Within HSE06@PBE, a 2D sheet of Zn2NBr (ε_biax = +2% in plane) (remark: doubtful) is found to have an E_vac − E_VBM of 5.4 eV.

Within r2SCAN+D4, a 2D sheet of BiSbTe3 (ε_biax = -3% in plane) (remark: doubtful) is found to have an E_vac − E_VBM of 4.9 eV.

Within PBEsol, a sheet of MoSeS (remark: doubtful) is found to have an E_vac − E_VBM of 5.3 eV.

A 2D sheet of HfZrS2Se2 (ε_biax = +2% in plane) was studied in PBE (remark: doubtful), where its E_vac − E_VBM equals 6.0 eV.

A sheet of In3AlGa2Se6 (+2.4% biaxial strain in its plane) was studied in HSE06@PBE (remark: doubtful), where its E_vac − E_VBM equals 6.4 eV.

A sheet of Sb2Se2Te (+1.5% biaxial strain in its plane) was studied in HSE06+D3(BJ) (remark: doubtful), where its E_vac − E_VBM equals 5.9 eV.

Within PBEsol, a 2D sheet of indium monoselenide (uniaxial ΔL/L_0 = +1.2% along the in-plane direction orthogonal to a shortest lattice vector) is found to have an E_vac − E_VBM of 6.0 eV.

A 2D sheet of SnPtS2Se2 (uniaxial ΔL/L_0 = +2% along the in-plane direction orthogonal to a shortest lattice vector) was studied in PBE0@PBE (remark: doubtful), where its E_vac − E_VBM equals 6.3 eV.

Within HSE06, a sheet of WSSe (+1% biaxial strain in its plane) (remark: doubtful) is found to have an E_vac − E_VBM of 6.2 eV.

Within revPBE, a 2D sheet of Pb2SSe (ε_biax = +2% in plane) is found to have an E_vac − E_VBM of 4.7 eV.

A sheet of PtSSe (+3% biaxial strain in its plane) was studied in BLYP, where its E_vac − E_VBM equals 5.7 eV.

A 2D sheet of WMoS3Se was studied in r2SCAN (remark: doubtful), where its E_vac − E_VBM equals 5.6 eV.

Within PBE, a sheet of PbO (+1% biaxial strain in its plane) is found to have an E_vac − E_VBM of 4.5 eV.

A sheet of CsF was studied in r2SCAN, where its E_vac − E_VBM equals 5.4 eV.

Within r2SCAN, a sheet of GeSb2STe3 (+1.6% uniaxial strain along a shortest lattice vector) (remark: doubtful) is found to have an E_vac − E_VBM of 4.5 eV.

A sheet of AlPN2 was studied in HSE06, where its E_vac − E_VBM equals 6.7 eV.